With N12-SX, we obtain for the (110) surface of BaSrSi [F$\bar{4}$3m] (5.5 Å thin film) a calculated lowest direct band-gap energy E$_{dir}$ of 0.789 eV.

Calculations on Ge-site Sb in Zr$_2$TiGeO$_8$ [P2] (sublattice concentration 1/4) with TASK yield a net spin magnetic moment per cell of 1 μB and a maximum local spin moment of 0.241 μB.

Calculations on a neutral Al vacancy (next to 4 Al, 2 Ir and 6 Pt) in IrPt2Al3 [I4/mmm] (24-atom cell) with DFT-HSE06 yield a DOS near E$_F$ (about ±0.4 eV) of 0.172 states/eV per atom.

Calculations on La-site Sr (next to 8 Ge and 4 Pt) in La$_2$PtGe$_3$ [Pmm2] (sublattice concentration 1/8) with DFT-r2SCAN yield a DOS near E$_F$ (about ±0.4 eV) of 0.393 states/eV per atom.